DFT results

| crystal | space group | system | method | remark | result | lab value |
|---|---|---|---|---|---|---|
| orthorhombic C3H20N4Se10 | Fmm2 | - | r²SCAN+D3(BJ) | - | ρ 2.626 g/cm3; average nearest-neighbour interatomic distance 1.347 Å; length of lattice vector a 8.361 Å; lattice parameter b 20.19 Å; unit-cell edge length c 13.52 Å; average distance from the Se site to the atoms in its nearest-neighbour shell 1.730 Å | - |
| Sn2Cr3S8 | C2/m | on the lattice of Sn2Cr3Se8 | HSE06 | - | calculated band gap 0.0 eV | - |
| Zn4SSePo2 | I-42m | +2% uniaxial strain along [110] | PBEsol | - | calculated band gap 0.0 eV | - |
| tetragonal LaSb2O4Cl | P4/mmm | - | r²SCAN | - | average volume per atom 17 Å^3/atom | - |
| Y5NbZn6 | Immm | - | PET-MAD-S 1.6 (machine-learned potential) | - | average volume per atom 21 Å^3/atom | - |
| rhombohedral Sc4RhCu2In intermetallic | R-3m | P = 8 GPa | PET-OMat-S (machine-learned potential) | - | average volume per atom 17 Å^3/atom | - |
| rhombohedral Ge2BiNbO6 | R3 | - | mBJ | - | hole effective mass (harmonic mean over directions) 0.818 m₀ | - |
| monoclinic C4O2S4 | P21/c | - | LDA | - | hole effective mass (harmonic mean over directions) 4.008 m₀ | - |
| monoclinic Ag2YGaGeO6 | C2 | - | PBEsol | - | conduction-band effective mass 0.48 m₀ | - |
| rhombohedral Ta2Fe3Co intermetallic | R-3m | ↑↑ spin arrangement | PBEsol | - | length of lattice vector a 4.682 Å; unit-cell edge length c 11.74 Å; ρ 13.15 g/cm3; average nearest-neighbour interatomic distance 2.484 Å | - |
| tetragonal NaLiRaSnSe4 | I-4 | - | DD-r²SCANH | - | calculated band gap 3.5 eV | - |
| cubic thallium silver rhodium chloride (Tl2AgRhCl6) | Fm-3m | - | SCAN | - | calculated band gap 1.2 eV | - |
| rhombohedral cesium potassium gold antimonide (CsK2Au3Sb2) | R-3m | - | r²SCAN+D3(BJ) | - | calculated band gap 1.1 eV | - |
| tetragonal cobalt nickel germanide (CoNi3Ge2) | P4mm | (001) biaxial strain, ε = +2.4% | r²SCAN-L | - | average volume per atom 12 Å^3/atom | - |
| La2Te2S | R-3m | - | optB88-vdW | doubtful: it includes the strain energy of another functional's geometry | heat of formation -1.7 eV per atom | - |
| zinc-blende cadmium(II) sulfide | F-43m | +3% [110] uniaxial strain | HSE06 | - | ρ 4.670 g/cm3; average nearest-neighbour interatomic distance 2.551 Å; minimum first-shell distance around S 2.551 Å; longest S bond length in the first coordination shell 2.562 Å; average transverse strain -1.078 % | unstrained CdS (cubic, F-43m): density = 4.83 g/cm³ (298 K) |
| rhombohedral calcium manganese chloride (CaMnCl6) | R-3 | - | HSE06 | - | average volume per atom 25 Å^3/atom | - |
| orthorhombic zirconium nickel oxide (Zr3NiO) | Cmcm | - | LDA | - | density of states within about 0.2 eV of the Fermi energy 0.694 states/eV per atom | - |
| tetragonal AgAlGeO4 | I-4 | (001) biaxial strain, ε = -2.4% | DD-PBE0 | - | calculated band gap 3.1 eV | - |
| cubic Fe3Mo intermetallic | Pm-3n | - | PET-OMat-S (machine-learned potential) | - | average volume per atom 12 Å^3/atom | - |
| trigonal calcium potassium selenide (CaK2Se2) | P-3m1 | (10-10) biaxial strain, ε = +1.6% | LDA | - | calculated minimum vertical band gap 2.228 eV | - |
| C10H10I2N2Pd | C2/m | - | r²SCAN+rVV10 | doubtful | conduction-band effective mass 0.87 m₀ | - |
| tetragonal Ba2TaGeO6 | P4/mmm | - | MS-PBEl | - | heat of formation -2.5 eV per atom | - |
| tetragonal vanadium hafnium sulfide (VHfS4) | I-4 | - | PET-OMat-S (machine-learned potential) | - | polycrystalline shear modulus in the Voigt-Reuss-Hill approximation 6.52 GPa; Hill-averaged Young's modulus 15.53 GPa; single-crystal elastic constant C11 16.27 GPa; single-crystal elastic constant C12 0.16 GPa; single-crystal elastic constant C13 6.35 GPa; single-crystal elastic constant C33 20.62 GPa | - |